Simulation summary

mTASK predicts that a manganese dopant on a niobium site (Mn_{Nb}) in M-fergusonite lutetium niobate (1 in every 4 substituted) has a net spin moment of the cell of 2 μB and a largest spin moment on one atom of 2.085 μB.
PBEsol predicts that a neutral fluorine interstitial defect (F_{i}) in ordered CsBr0.6I0.4 [C2/m, monoclinic] (30-atom host supercell) has a net spin moment of the cell of 0.978 μB and a largest spin moment on one atom of 0.151 μB.
PBEsol gives a neutral niobium-site vacancy (V_{Nb}) in lithium niobium oxide (Li5NbO5) [C2/c, monoclinic] (44-atom host supercell) a net spin moment of the cell of 3 μB and a largest spin moment on one atom of 0.564 μB.
LDA predicts that a niobium dopant on a hafnium site (Nb_{Hf}) (site 2 of 4) in ordered HfS1.25Se0.75 [P3m1, trigonal] (1 in every 12 substituted) (remark: doubtful: the moment doesn't fit the electron count, so bands are partly filled on this k-mesh) has a net spin moment of the cell of 0.610 μB and a largest spin moment on one atom of 0.281 μB.